With PET-OMat-S (machine-learned potential), we obtain for RuIrO4 [Cmmm] (+1% uniaxial strain along [010]) a mean atomic volume of 11 A^3/atom.

Calculations on Mg3Cu4Al [I4/mmm] with BLYP yield a density of states within about 0.2 eV of the Fermi energy of 0.235 states/eV per atom.

Calculations on SrCdH<sub>4</sub>F<sub>8</sub> [F222, no. 22] with LDA (remark: doubtful: it includes the strain energy of another functional's geometry) yield an E<sub>f</sub> of -2.5 eV atom⁻¹.

Calculations on BaPbPCl [R3m] with PBEsol yield a B<sub>0</sub> of 24 GPa.

Calculations on ZrGaZn<sub>2</sub> [I4/mmm, no. 139] with PBEsol yield a mean atomic volume of 16 A^3/atom.

With PBE0-1/3, we obtain for ordered CdS<sub>0.25</sub>Se<sub>0.5</sub>Te<sub>0.25</sub> [P-4m2, no. 115] ([001] axis strained by +1%, remaining dimensions unchanged) a calculated minimum direct energy gap of 2.552 eV.

With G0W0+BSE, we obtain for SrLi2Se2 [I41/amd] a n(589 nm) with excitonic effects of 2.297.

Calculations on Nb<sub>2</sub>Ti<sub>2</sub>BiSb [I4mm, no. 107] (in the Hf<sub>2</sub>Ti<sub>2</sub>BiSb lattice) with PBEsol yield a density of states within about 0.2 eV of the Fermi energy of 0.903 states/eV per atom.

With revM06, we obtain for ReSTe [F-43m, no. 216] (+1% (111) biaxial strain) a calculated minimum direct energy gap of 2.280 eV.

Calculations on KU<sub>2</sub>S<sub>6</sub> [Immm, no. 71] with PBEsol yield an E<sub>f</sub> of -1.2 eV atom⁻¹.

With HSE06+D3, we obtain for C<sub>13</sub>H<sub>6</sub>Cl<sub>2</sub>N<sub>3</sub>O<sub>2</sub> [P2<sub>1</sub>/c, no. 14] a shortest N–neighbor distance in the first coordination shell of 1.042 angstrom and a distance from nitrogen to the furthest atom in its first coordination sphere of 1.157 angstrom.

Calculations on Ba<sub>4</sub>CuPdSi<sub>6</sub> [Fmm2, no. 42] with SevenNet-0 (machine-learned potential) yield a mean atomic volume of 26 A^3/atom.

Calculations on Co<sub>4</sub>AgTi<sub>5</sub> [P4/mmm, no. 123] with PBEsol yield a C44 of 59.55 GPa, a largest single-site spin moment (m<sub>max</sub>) of 0.740 Bohr magnetons, a Hill-averaged Poisson ratio of 0.359, a polycrystalline longitudinal sound velocity of 5.648 km s⁻¹, a polycrystalline shear wave velocity of 2.647 km s⁻¹ and a Debye temperature from elastic constants of 372.6 K.

With r²SCAN, we obtain for MnFeCo4Ga2 [P4/mmm] an E<sub>f</sub> of -0.3 eV atom⁻¹.

With BEEF-vdW, we obtain for CuFe2Si [Fm-3m] a lowest ω<sub>opt</sub>(Γ) (< 0 if imaginary) of 226.8 cm⁻¹.

Calculations on HfTaW<sub>2</sub>Ge<sub>2</sub> [P4mm, no. 99] with HSE06 yield an E<sub>f</sub> of -0.2 eV atom⁻¹.

Calculations on Ti<sub>4</sub>AlSiC<sub>2</sub> [P-6m2, no. 187] with PET-OMat-S (machine-learned potential) yield an E<sub>f</sub> of -0.8 eV atom⁻¹.

Calculations on Sr<sub>2</sub>RuPd<sub>3</sub>Ga<sub>4</sub> [P-4m2, no. 115] with PET-OMat-S (machine-learned potential) (remark: without LO-TO splitting) yield a maximum zone-center phonon frequency (no LO-TO splitting) of 225 cm⁻¹.

With PBEsol, we obtain for RuRh<sub>2</sub>In<sub>3</sub> [I4/mmm, no. 139] (+1.5% (001) biaxial strain) a mean atomic volume of 16 A^3/atom.

With BEEF-vdW, we obtain for CH5NS2 [Pc] (at 4 GPa) a mean atomic volume of 11 A^3/atom.

With PET-OMat-S+D3(BJ) (machine-learned potential), we obtain for ordered In<sub>0.8</sub>Ga<sub>0.2</sub>N [I-4, no. 82] (+1.2% (001) biaxial strain) a mean atomic volume of 15 A^3/atom.

With SevenNet-l3i5 (machine-learned potential), we obtain for Y<sub>3</sub>TaCo<sub>8</sub> [R3m, no. 160] a mean atomic volume of 14 A^3/atom.

Calculations on RbGdSeS [P2/m, no. 10] (in the CsGdSeS lattice) with r2SCAN0 yield a largest single-site spin moment (m<sub>max</sub>) of 7.048 Bohr magnetons.

Calculations on CsBrCl2 [P63/mmc] (+3% biaxial strain in the (0001) plane, other dimensions held) with PBEsol yield a calculated band gap of 2.6 eV.

With r²SCAN, we obtain for Sr<sub>3</sub>Al<sub>3</sub>Si<sub>2</sub>SbO<sub>14</sub> [P321, no. 150] (remark: doubtful) a hole conductivity effective mass (directional harmonic mean) of 5.014 m_0.

Calculations on TiMo<sub>3</sub> [Immm, no. 71] with EAM (force field) yield a mean atomic volume of 16 A^3/atom.

With HSE06, we obtain for Ag<sub>2</sub>In<sub>2</sub>GaSn<sub>3</sub> [C222, no. 21] (-1% (100) biaxial strain) (remark: doubtful: it relaxed to a cell whose proportions differ from the given one's by over 8%) a calculated band gap of 0.0 eV.

Calculations on Li8TeSe3O16 [P2] with GW (G0W0@r2SCAN) yield a photon energy at which the absorption coefficient reaches 10 μm⁻¹ of 5.861 eV, a reflectance (589 nm) of 7.669 %, a n at 589 nm of 1.766, a 589 nm extinction coefficient of 0.000, a n at 193 nm of 1.994 and a 193 nm extinction coefficient of 0.591.

With r²SCAN, we obtain for VPt<sub>2</sub>S<sub>6</sub> [R-3, no. 148] (AFM, alternating (10-11) planes) (remark: doubtful: it includes the strain energy of another functional's geometry) an energy difference E − E<sub>FM</sub> (reference initialized as FM) of -64.26 meV per V atom.

Calculations on HfRu<sub>2</sub>Cu [P4/mmm, no. 123] with PBEsol yield an E<sub>f</sub> of -0.2 eV atom⁻¹.

Calculations on N (elemental nitrogen) [P6<sub>3</sub>/mmc, no. 194] with rev-vdW-DF2 yield a reflectance (589 nm) of 2.922 %, a n at 589 nm of 1.412, a 589 nm extinction coefficient of 0.000, a n at 193 nm of 1.590 and a 193 nm extinction coefficient of 0.000. As measured, N2 (solid) has a refractive index of 1.22 (at 488 nm, 60 K).

With GAM, we obtain for Ba2PtNiSb2 [P-6m2] an E<sub>f</sub> of -0.5 eV atom⁻¹.